First-principles data

Si2N2O (Cmc21), H migration by the interstitial mechanism, path: the lowest for long-range travel along one line, charge +1; HSE06 hybrid DFT (remark: not checked against measurements); barrier height for migration: 1.59 eV
a free-standing (111) film of 2 cation layers cut from polar orthorhombic (Pca21) HfO2, polar axis c, with 4 H2O taken up on each face per 45 Å² cell; r²SCAN+rVV10 (remark: not checked against measurements); average bond length d_avg in cation layer 1 counted from the face on the positive side of the polarization: 2.114 Å; average bond length d_avg in cation layer 2 counted from the face on the positive side of the polarization: 2.122 Å
H₂O* dissociation to OH* + H* over the hexagonal MoSi₂(101̄1) surface with Si termination; RPBE//rev-vdW-DF2 (remark: not checked against measurements); energy change of the surface reaction, each species adsorbed on its own: -0.98 eV
intermediate complex in the ligand exchange In(CH₃)₃ + BH₃ → InH(CH₃)₂ + BH₂CH₃ in the gas phase, on the singlet surface, new bonds made with the old ones still present; r²SCAN-D4//ωB97X-D3(BJ) (remark: not checked against measurements); 298 K enthalpy referenced to the isolated reactants: -133.6 kJ mol⁻¹
reaction dmbd* → CH3C(CH2)C(CH2)CH2* + H* on Ru/Si-terminated CsCl-type RuSi(110), dmbd: 2,3-dimethylbutadiene; rev-vdW-DF2 (remark: this method missed its lab check); transition-state energy relative to the adsorbed reactant: 0.89 eV; ETS relative to the gas-phase reactant: -0.62 eV
bare Ru(0001), HfCl4 adsorbed on a full inhibitor layer of isopropanol (bound by iPrOH → C3H7O* + ½ H2; 3.8 per nm²), 1.57 nm² cell; r²SCAN+rVV10 (remark: not checked against measurements; it binds more strongly between the inhibitors); non-dissociative adsorption energy (negative if bound): -0.44 eV
CuAl2 (I4/mcm), Ga on Al's site; RPBE (remark: not checked against measurements); relative formation energy of Ga (most stable site = 0) under extreme Cu-rich conditions, at which a native defect forms at no energy cost: 0.00 eV; relative formation energy of Ga (most stable site = 0) under extreme Al-rich conditions, at which a native defect forms at no energy cost: 0.14 eV; ΔEf relative to the most stable Ga site (midpoint chemical potentials): 0.00 eV
Ti-substituted Pca2₁ HfO₂, 6.25% of cation sites, (001) film, biaxial strain ε = -1%, one quasi-random cation arrangement in a Hf₃₀Ti₂O₆₄ cell; DFT (PBEsol) (remark: not checked against measurements); a-axis lattice constant: 5.167 Å; cell parameter b: 4.949 Å; cell parameter c: 5.060 Å
interstitial H near the interface of HfO2/SiO2 on Si(001), 1.0 Å into the Si from interface 1, the upper (001) face of Si against SiO2, bonded to 2 Si at charge +1, bonded to 1 Si at charge -1; TASK (remark: one site in one model; shallow levels aren't counted; probably a metastable form; its depth differs with its charge); preferred charge state for a Fermi level at the Si valence-band edge: 1 e; q at EF = E_CBM of Si: -1 e
amorphous oxide of In and Zn in the atomic ratio 5:1, In atom (neighbours O at 2.13, 2.19, 2.20, 2.23 and 2.32 Å; nearest metal In at 3.06 Å; 1.85 Å from the defect) with the most spin in its sphere at an O vacancy (charge +1; the missing O was bonded to 3 In; nearest metals In at 1.9 Å, In at 2.0 Å, In at 2.1 Å, In at 3.5 Å and In at 3.8 Å); HSE06 on r²SCAN geometries (remark: a learned potential made the glass; it may ionize in a larger cell; this form is never the stable one in HSE06); s-orbital spin population in the atom's PAW sphere: 0.051 electrons; p-orbital spin population in the atom's PAW sphere: 0.032 electrons; local d spin magnetization in the PAW sphere: 0.008 electrons
gas-phase dissociation Ti(MeCp)F3⁻ → TiF3 + MeCp⁻; ωB97M-V//ωB97X-D3(BJ) (remark: not checked against measurements); ΔE_diss(0 K): 2.72 eV
gaseous Ir(acac)(C2H4), name: (acetylacetonato)(ethylene)iridium; ωB97M-V without VV10//ωB97X-D3(BJ) (remark: not checked against measurements); average static electronic dipole polarizability: 20.4 Å3